Computed values

| Crystal | Space group | System | Theory | CBM depth below vacuum [eV] | lab value |
|---|---|---|---|---|---|
| (001)-oriented calcium iodide surface | Pnnm, no. 58 | film 13.7 angstroms in thickness | PBEsol | 2.51 | - |
| (010)-oriented orthorhombic magnesium silicon nitride surface | Pna21, no. 33 | film 13.0 angstroms in thickness | HSE06 | 2.14 | - |
| cadmium stannate | - | film with its surfaces parallel to the (010) planes, roughly 10 Å in thickness, outermost Cd sites occupied by Ge | HSE06@PBE | 4.46 | - |
| (010)-oriented alpha-HGaO2 surface | - | film 6.0 angstroms in thickness | HSE06@PBE | 4.04 | - |
| (010)-oriented ordered Sn0.5Si0.5O2 surface | Cmmm, no. 65 | film 13.0 angstroms in thickness | PBE0@PBE | 5.21 | - |
| (010)-oriented Bi3SbS3Te3 surface | Cm, no. 8 | film 6.3 angstroms in thickness | PBE | 3.89 | - |
| (311)-oriented diamond-cubic germanium surface | Fd-3m, no. 227 | H-terminated 3.5 Å slab | PBEsol | 3.00 | - |
| (11-20)-oriented ZnScInO4 surface | R3m, no. 160 | film 5.1 angstroms in thickness | PBEsol | 3.63 | - |
| CsGaS2-mC16 | C2/c | (100) surface, 10.7 Å film | HSE06 | 2.21 | - |
| stishovite (silica) | - | (001) surface, film 5.3 angstroms in thickness | r2SCAN+D3(BJ) | 3.07 | SiO2 (amorphous): electron affinity = 0.9 eV (298 K) |
| (11-20)-oriented ordered Mg0.5Zn0.5O surface | R3m, no. 160 | film 6.5 angstroms in thickness | PBE0@PBE | 2.91 | - |
| (010)-oriented disilicon dinitride oxide surface | Cmc21, no. 36 | film 11.1 angstroms in thickness | HSE06@PBE | 2.99 | - |
| CsRbPtCl6 | F-43m | (110) surface, 14.7 Å film | PBE | 4.89 | - |
| Si | Ia-3 | (001) surface, 10.0 Å film, hydrogen-capped | optB86b-vdW | 4.03 | - |
| PtSnSe4 | - | 2D form | r2SCAN | 4.67 | - |
| (11-20)-oriented ordered Ga0.5Al0.5P surface | R3m, no. 160 | film 9.7 angstroms in thickness | WC | 4.42 | - |